Simulation summary

La3(CN2)4I in P21/m; r²SCAN+rVV10; crystal density 4.18 g/cc; energy relative to competing phases 17 meV per atom; energy of cohesion 6.21 eV/atom
Co1 F5 O1 Sb1 in No. 13; r²SCAN+U; crystal density 4.69 g/cc; energy relative to competing phases 5 meV per atom
(AsHCl2)(PHCl2) in P1; r²SCAN+D4; crystal density 2.16 g/cc; energy relative to competing phases 104 meV per atom
ZnV2O6 in I4/mmm; r²SCAN+U; crystal density 1.79 g/cc; energy relative to competing phases 29 meV per atom [experimental value: ZnV2O6 (C2): density = 4350 kg/m³]
ZrIrBi in F-43m; r²SCAN+rVV10; crystal density 12.35 g/cc; energy of cohesion 6.15 eV/atom
La1 N1 O2 Ti1 in No. 46, no spin; PBE; crystal density 6.18 g/cc; energy of cohesion 6.90 eV/atom
Na2B2S5 in Cmcm; PBE; crystal density 1.60 g/cc; energy of cohesion 4.04 eV/atom
Y3ZrRh4 in P4/mmm; r²SCAN; crystal density 8.22 g/cc; energy relative to competing phases 9 meV per atom; density of states at the Fermi level 0.58 per eV per atom
Be5 Ni4 P1 in No. 166; r²SCAN; crystal density 5.74 g/cc; energy relative to competing phases 97 meV per atom; energy of cohesion 4.44 eV/atom; density of states at the Fermi level 0.40 per eV per atom
Ba4 S9 Sb2 in No. 82; r²SCAN+rVV10; crystal density 3.67 g/cc; energy relative to competing phases 143 meV per atom; energy of cohesion 4.18 eV/atom
AgI in P63/mmc; r²SCAN+D4; crystal density 5.59 g/cc; energy relative to competing phases 117 meV per atom [experimental value: AgI (iodargyrite, P63mc): density = 5.69 g/cm³ (measured specific gravity)]
As1 Co1 Mn1 in No. 189; r²SCAN; crystal density 7.95 g/cc; energy of cohesion 3.89 eV/atom; density of states at the Fermi level 0.475 per eV per atom
Cl7 Cr1 Li1 Mo1 in No. 5; r²SCAN; crystal density 2.89 g/cc; energy relative to competing phases 8 meV per atom; energy of cohesion 3.48 eV/atom
Co1 O3 Rb2 in No. 12; r²SCAN+U; crystal density 4.02 g/cc; energy relative to competing phases 44 meV per atom
B6 Ni3 Pt6 Sr2 in No. 191; r²SCAN; crystal density 10.94 g/cc; energy relative to competing phases 146 meV per atom; energy of cohesion 5.63 eV/atom; density of states at the Fermi level 0.46 per eV per atom
B1 Be2 F3 H4 in No. 14; r²SCAN+rVV10; crystal density 1.52 g/cc; energy relative to competing phases 27 meV per atom; energy of cohesion 4.24 eV/atom